According to r2SCAN+rVV10, trigonal Mg2Al2Se4S (P-3m1) has a ΔEf of -1.2 eV per atom.
At the the study of doping limits (r2SCAN, against HSE06's band edges) level, cubic Ho2Ge2O7 (Fd-3m) shows a depth of the n-type pinning level below the bottom of the conduction band of 0.85 eV and a p-type doping limit above the VBM of 1.30 eV.
At the HSE06 (on a learned potential's structures, which DFT didn't relax again where its forces were small, with any size correction from that potential's own relaxations, and in HSE06's lattice) level, rhombohedral LiTaTeO6 (R3) (ion: Li, by: vacancy, directions: 1) shows a V_Li hopping barrier E_mig for the easiest percolating pathway at the HSE06 level of 1.223 eV.
At the r2SCAN+U level, rhombohedral FeF3 (R-3c) shows a max. atomic moment of 4.08 Bohr magnetons, a magnetisation μ0M of 0.00 T and a magnetic energy difference ΔE = E_other − EFM (lowest-energy other order) of -135 meV per magnetic atom. Experiment gives it an ordered moment of 4.45 μB (rhombohedral, for Fe, neutron diffraction) and a saturation magnetisation of 0.004 T (300 K, weak ferromagnetic moment).
At the r2SCAN+rVV10 level, the (010) surface of orthorhombic GaTeI (Pnnm) shows a surface energy per unit area of 0.1 J/m^2.
According to DFT-r2SCAN, the (001) surface of tetragonal CaMn2P2 (I4/mmm) has an ionization potential of 2.0 eV.
At the DFT-HSE06 level, tetragonal TlCl2 (I4_1/a) shows a calculated direct gap Eg^dir of 3.09 eV and a calculated Eg^SOC of 2.97 eV.
At the DFT (LDA) level, tetragonal Nb3Te2 (I4/mmm) shows an atomic volume of 21 Å³/atom.
According to DFT-r2SCAN, the (213) surface of tetragonal Rh2NbGa (I4/mmm) has a WF of 4.5 eV.
At the r2SCAN+rVV10 level, Va_Cd^0 in monoclinic Cd3Te2Se (Cc) shows a net magnetic moment of the vacancy supercell relative to the pristine supercell of 0.00 Bohr magnetons.
At the r2SCAN+rVV10 level, the (013) surface of orthorhombic KMg5Pt2 (Immm) shows a WF of 3.4 eV.
At the DFT-r2SCAN level, tetragonal Fe2CoPt5 (P4/mmm) shows an elastic shear modulus of 98 GPa and a modulus of elasticity of 259 GPa.
According to the study of doping limits (r2SCAN, against HSE06's band edges), rhombohedral CdInPSe (R3m) has a depth of the n-type pinning level below the bottom of the conduction band of -0.56 eV, a p-type doping limit above the VBM of 0.53 eV and a doping limit (lesser of n-type and p-type) of -0.56 eV.
According to r2SCAN+rVV10, rhombohedral ScInTe3 (R3m) has an atomic volume of 33 Å³/atom.
At the r2SCAN+rVV10 level, rhombohedral ScIn2Te4 (R-3m) shows an atomic volume of 34 Å³/atom.
According to r2SCAN+rVV10, monoclinic Ga2Se5 (C2/m) has a calculated bandgap of 1.2 eV.
According to G0W0@r2SCAN, with the vacuum from r2SCAN, the (0001) surface of rhombohedral Li2Cd3O4 (R-3m) (against: water) has an ionization energy (G0W0) of 4.80 eV and an electron affinity from one-shot GW of 2.74 eV.
At the derived from HSE06, and from the study of self-trapping (r2SCAN+rVV10, with the carrier's self-interaction removed), with any spin-orbit correction level, orthorhombic CaPbO2 (Pmmn) shows a calculated conduction band minimum relative to the small hole polaron level, with any spin-orbit correction to Eg of 0.69 eV.
At the DFT-r2SCAN level, tetragonal Ti2CuSi2 (P4/mbm) shows an elastic shear modulus of 100 GPa and a modulus of elasticity of 246 GPa.
According to r2SCAN, against HSE06's band edges, Ti on V's site in tetragonal LaVO4 (I41/amd) has a donor ionization energy of 3.65 eV, an EA − EV of 1.17 eV, a deepest defect transition level, from the nearer of the VBM and CBM of 1.17 eV, a defect luminescence band maximum of 2.38 eV and a classical energy barrier to non-radiative capture at the defect of 1.38 eV.
At the r2SCAN+U+rVV10 level, trigonal Mg4NiO4(OH)2 (P-3) (remark: the magnetic order is undecided) shows a max. atomic moment of 1.70 Bohr magnetons, a magnetisation μ0M of 0.21 T and a magnetic energy difference ΔE = E_other − EFM (lowest-energy other order) of 0.0 meV per magnetic atom.
At the DFT-r2SCAN level, cubic Zr6Ga2O (Fm-3m) shows an elastic shear modulus of 42 GPa and a modulus of elasticity of 112 GPa.
At the derived from HSE06, and from the study of self-trapping (r2SCAN, with the carrier's self-interaction removed), with any spin-orbit correction level, YVO4 (I41/amd) shows a calculated Eg (incl. any SOC shift) − small electron polaron level depth of 3.21 eV.
According to DFT-r2SCAN, tetragonal Fe2Al3 (I4/mmm) has an atomic volume of 12 Å³/atom.
According to DFT-HSE06, trirutile-type Li2TiF6 has a calculated direct gap Eg^dir of 6.90 eV, a mass density of 3.01 g/cm³ and an energy relative to the most stable decomposition products of -33 meV atom⁻¹.
According to DFT-r2SCAN, the (01-15) surface of rhombohedral Sb has a WF of 4.5 eV. In the lab, Sb (R-3m) shows a work function of 4.56 eV (approximate, photoelectric threshold).
According to DFT-r2SCAN, Nb4WSi3 (I4/mcm) has an elastic shear modulus of 130 GPa and a modulus of elasticity of 326 GPa.
At the r2SCAN+rVV10 level, the (116) surface of tetragonal CuIn2AsTe2 (I-4m2) shows an IE (semilocal DFT) of 4.74 eV and an electron affinity χ from a semilocal functional of 4.46 eV.
According to DFT-r2SCAN, orthorhombic MgP2 (Pna2_1) has a calculated bandgap of 1.6 eV.
According to DFT-r2SCAN, orthorhombic TlSn2Te3 (Immm) has a magnetic moment per atom of 0.0 Bohr magnetons per atom.
At the DFT-r2SCAN level, the (113) surface of MnFe4 (Fmmm) shows a WF of 4.3 eV.
According to DFT-r2SCAN, tetragonal LaRuGe3 (I4mm) has a magnetic moment per atom of 0.0 Bohr magnetons per atom.